Calculated properties

compound, space group, system, theory, remark, result
gas-phase reaction GaCl2(NCO) → GaCl2 + NCO, -, -, PBE0-D3(BJ), -, Ga-N distance to the leaving ligand in the reactant 1.802 Å; total Wiberg-Mayer bond order to the leaving ligand 0.80; relaxed force constant of the bond that breaks 333 N/m; Bader charge on the leaving ligand in the reactant -0.61 e; electronic dissociation energy to unrelaxed fragments 406 kJ/mol
amorphous Si3N4 with 4.3 NH2 and 4.3 NH per nm², -, "Mo(CO)6 adsorbed on a full inhibitor layer of butyltrihydroxysilane (bound by Si(nBu)(OH)3 + NH2* → SiC4H11O3* + NH3; 3.4 per nm²), 1.16 nm² cell, gas at 10 Pa", transition-state theory on rev-vdW-DF2//r2SCAN+rVV10, not checked against measurements; one patch of a glass that a learned potential made; the slab has a lower form; with estimated vibrations, "log10 of the equilibrium fractional coverage by the intact molecule, ignoring reactions (250 °C) -9.3"
a-Ga-Zn-O (cation ratio Ga:Zn = 5:1), -, "O atom (bonded to 2 Ga and 1 Zn; to 3 Ga and 1 Zn without the defect; 2.42 Å from the defect) at interstitial H (charge +1; as a hydroxyl; nearest metals Ga at 2.5 Å, Ga at 2.5 Å, Zn at 2.5 Å, Zn at 2.5 Å and Ga at 2.6 Å)", LAK on r2SCAN geometries, such values missed their lab check; a learned potential made the glass; includes a lasting rearrangement of the glass, quadrupole coupling C_Q of ¹⁷O 4.48 MHz
ZrCl4(ads) on bare β-phase Mo2N(001), -, "coverage 0.69 × 10¹⁴ cm⁻², molecular state", rev-vdW-DF2, "the same calculation in r2SCAN+rVV10 missed its lab check; the surface is metastable, as it has a lower form", adsorption energy (negative if bound) -3.86 eV
adsorbate-free (111) surface of CoSi2 with Si/Co/Si as its top three atomic layers, -, "C atom (in C8H21N2Si; bonded to 2 H, N and C; one of 4 alike) of reacted SiH2(NEt2)2 (split into C8H21N2Si (on Co and Si) and H (on Co)), surface concentration Γ = 0.91 nm⁻²", PBEsol ΔSCF on r2SCAN+rVV10 geometries, not checked against measurements; other products may be lower, "core-level C 1s binding-energy shift (relative to C bonded to 2 H, N and C in gaseous SiH2(NEt2)2, after adding the adsorbate-free surface's work function) 0.00 eV"
hydroxylated anatase TiO2(001) with 4.7 terminal OH/nm² after adsorption of 3.1 HF/nm², -, "removal of one surface atom as H2O(g), 1.28 nm² supercell", r2SCAN+rVV10, not checked against measurements; an upper bound, "removal energy (at the easiest site found, with any ligands taken from the surface) 0.90 eV"
amorphous oxide with a metal composition of In:Ga:Zn = 2:1:2, -, "O atom (bonded to 2 Ga and 2 Zn at 1.91 to 2.09 Å), sample 1, generated by quenching, no defect introduced", r²SCAN, such values missed their lab check; a learned potential made the glass, quadrupole coupling C_Q of ¹⁷O -2.87 MHz; field-gradient asymmetry η 0.37
SiI2N(C(CH3)(NCH(CH3)2))(CH(CH3)2) adsorbed on Ni-terminated δ-Ni2Si(100) (axes b < a < c), -, -, rev-vdW-DF2, -, net Bader charge on the adsorbate 0.01 e; work function change on adsorption (one adsorbate per 1.57 nm²) -1.01 eV; highest harmonic wavenumber of the adsorbate 3097 cm-1
amorphous oxide with a metal composition of In:Ga:Zn = 5:1:3, -, "O atom (bonded to 3 In and 1 Zn; 3.20 Å from the defect) at an O vacancy holding two H (charge +2; as one H on metal and a hydroxyl; the missing O was bonded to 2 In and 1 Zn; nearest metals In at 2.0 Å, In at 2.1 Å, Zn at 2.3 Å, In at 3.2 Å and Zn at 3.3 Å)", r²SCAN, such values missed their lab check; a learned potential made the glass, quadrupole coupling C_Q of ¹⁷O 3.28 MHz; field-gradient asymmetry η 0.81
Y-doped tetragonal (P42/nmc) HfO2 with Y on 12.5% of cation sites and compensating vacancies on 3.12% of O sites, -, "in-plane cell vectors of the polar phase's (111) plane scaled by 0% biaxial strain, own orientation of lowest energy, one special quasi-random Hf28Y4O62 cell", r2SCAN+rVV10, "this method missed its lab check; the tetragonal cell is distorted, and is tetragonal only on average", "mean static permittivity (at fixed strain) 30.9; static permittivity normal to the film (at fixed strain, with its fourfold axis at about 55° to the film's normal) 26.4; lowest principal static permittivity (at fixed strain) 26.2; middle principal static permittivity (at fixed strain) 28.9; highest principal static permittivity (at fixed strain) 37.5"
SiF(NH2)2(NHSiH3) + H2SO4 reaction leading to SiH3(NH2) + SiF(NH2)2(OS(O)2(OH)) in an aqueous medium, -, "1 molar in pure water, molecules treated as undissociated, explicit solvent omitted", ωB97M-V/SMD//B3LYP-D4, checked against only a few measurements, Gibbs energy of reaction at 25 °C -80.0 kJ/mol; electronic energy of reaction -85.4 kJ/mol
monoclinic ZnGaInO4, P2/m, "vacancy-Sn pair (V_{O}–Sn_{Ga}), cation-ordered cell, O site with 2 Ga + 2 Zn neighbours and average bond length 1.99 Å, M = 1 μB at charge +2, M = 0 μB at charge +1", DD-r2SCAN + one-dimensional multiphonon theory with HSE06 coupling, "one charge is never the lowest (negative U); the pair isn't bound at some charges; other routes probably dominate; such values missed their lab check badly, and real capture can be far faster", direct multiphonon capture cross-section at 300 K (electron capture at charge +2) 2.4e-17 cm²; direct multiphonon capture cross-section at 300 K (hole capture at charge +1) 6.4e-21 cm²